Cobalt on the copper site in CuMoO4-III (1 in every 4 substituted) was studied in HISS (remark: not the ground state), where its calculated energy gap between occupied and unoccupied states equals 3.076 eV, its total spin magnetic moment of the cell equals 6 Bohr magnetons and its largest atomic spin magnetic moment equals 2.668 Bohr magnetons. Within PBEsol, a neutral aluminum vacancy defect (2-fold site) in RuAl5 (I4/mcm) (24-site supercell) is found to have a near-Fermi-level density of states (DOS, window half-width ≈ 0.4 eV) of 0.504 states/eV per atom. Within PBEsol, Pt4Au5 (I4/mmm) is found to have a bulk modulus of 218 GPa. Within LDA, P substituting for Se (next to 1 Ga and 3 Zn) in AgZn2GaSe4 (Pm) (1 in 16) (remark: doubtful: it includes the strain energy of another functional's geometry) is found to have a ΔE_sub of 0.80 eV. Ti2Ni3(001) (Cmcm) (film 4.3 angstroms in thickness) was studied in r²SCAN, where its near-Fermi-level density of states (DOS, window half-width ≈ 0.2 eV) equals 0.922 states/eV per atom. BaCuSF(100) (P4/nmm) (film 4.0 angstroms in thickness) was studied in PBEsol, where its CBM depth below vacuum equals 2.56 eV. Within LDA, indium on the platinum site (next to 3 Se and 3 Te) in a sheet of Pt3Se4Te2 (1 in every 9 substituted) (remark: doubtful) is found to have a work function φ of 5.24 eV. Within HSE06, Ag2Al(010) (Cm) (film 4.4 angstroms in thickness) is found to have a work function φ of 4.37 eV. Within r²SCAN, Sr3RhN3 (P6_3/m) is found to have a lattice parameter a of 7.653 Å, a lattice parameter c of 5.314 Å, a crystallographic density Dx of 5.025 g cm⁻³, an average nearest-neighbor distance ⟨dNN⟩ of 2.211 Å and a closest atom–atom distance of 1.893 Å. A neutral gadolinium vacancy defect in CaGd2O4 (Fd-3m) (28-site supercell) was studied in r²SCAN, where its calculated largest energy gap near the Fermi level equals 3.758 eV and its calculated energy gap between occupied and unoccupied states equals 0.000 eV. CaYPt4Sn2(11-20) (P-6m2) (film 6.8 angstroms in thickness) was studied in HISS (remark: doubtful: it includes the strain energy of another functional's geometry), where its surface energy equals 1.25 J m⁻². Within PBEsol, a neutral Cd vacancy (site 1 of 2) in Cd3Zn2Te5 (I-4m2) (30-atom cell, from the pure elements) is found to have a formation energy of 2.48 eV.